Simulation summary

At the r2SCAN+rVV10 level, Sc-site Nb in thortveitite-type scandium pyrosilicate (1 in 6) (remark: doubtful: it includes the strain energy of another functional's geometry) shows a substitution energy of 4.84 eV.